Q: What does HSE06-D3(BJ)//r²SCAN+rVV10 give for the reaction Si2H5* + H* → SiH2* + SiH4(g) (elimination from an adsorbed fragment; the group's SiH3 leaves with the other site's H) at two bonded surface atoms (Ge-Si2H5 and Ge-H) on otherwise H-covered Ge(110) (1.36 nm² cell) (remark: not checked against measurements; other bonds change too)?
A: The barrier for the back reaction of the adsorbed products is 0.70 eV.

Task: estimate the DFT-HSE06 result for a Ga dangling bond (backed by two As and one O) near the interface of Al2O3 on cation-terminated In0.5Ga0.5As(001) (0.5 Å into the In0.5Ga0.5As from interface 2, the lower cation-terminated (001) face of In0.5Ga0.5As against Al2O3, total charge 0, reaction: Ga-H → bare Ga + H on a nearby anion) (remark: one path at one site in one model; the products have a lower arrangement; not checked against measurements).
Answer: energy of the transition state relative to the final state 0.34 eV and reaction energy, ΔE 0.85 eV

Task: estimate the HISS result for the (Ge)(O)(Si)Si dangling-bond center, with the DB on the central Si, near the SiO2/Si0.5Ge0.5(001) interface (Si0.5Ge0.5 coherently strained to Si) (0.7 Å into the Si0.5Ge0.5 from interface 2, total charge 0, reaction: Si• + HF → Si-F + H) (remark: one path at one site in one model; the released atom ends up bonded, not free; an end point may not be fully relaxed; more than one step, with one saddle converged; the path dips below its end; not checked against measurements).
Answer: energy of the transition state relative to the final state 1.21 eV

Task: estimate the HSE06-D3(BJ)//r²SCAN+rVV10 result for the reaction BH3(g) → BH2* + H* (dissociative adsorption) at the two atoms of one dimer (bare Si and bare Si) on otherwise Cl-covered Si(001)-2×1 (2.36 nm² cell) (remark: r2SCAN+rVV10 missed its lab check on barriers; a higher saddle may lie on the way; the saddle covers only a later part of the step; the saddle covers only part of the step).
Answer: ΔE‡_rev 0.05 eV